## Co4Fe3MnP4 in Pm
PBEsol results
average bond length from Mn to its 13 closest atoms: 2.581 Å
average bond length from Fe to its 13 closest atoms: 2.572 Å

## CaCuO2 in P4/mmm
r²SCAN results
unit cell dimension a: 3.834 Å
lattice parameter c: 3.163 Å
experiment: a = 3.85, c = 3.16 Å (tetragonal)

## Ga3InS2Se2 in P3m1, As_S defect (next to 3 In), 1 in 8
PBE+D3(BJ) results
substitution energy: 2.19 eV

## tetragonal FeTe, ultrathin sheet, 4 layers
r²SCAN results
DOS near EF (about ±0.2 eV): 0.492 states/eV per atom
spin polarization around the Fermi energy: 32.68 %
largest atomic spin magnetic moment: 2.554 Bohr magnetons

## Ge2Si4W3 in Fmm2, neutral V_W defect (next to 2 Ge and 8 Si), 27-atom cell
PBE results
DOS near EF (about ±0.4 eV): 0.188 states/eV per atom

## Al2Ga3InSb6 (10-10) in P31m, 6.6 Å film
PW91 results
remark: doubtful: it includes the strain energy of another functional's geometry
surface energy σ: 0.46 J/m²

## PdAsSe, (110) film, about 9 Å thick
PBEsol results
theoretical bandgap energy: 0.00 eV

## AsCd2I in P3m1
PBE+D3(BJ) results
ΔHf: -0.27 eV/atom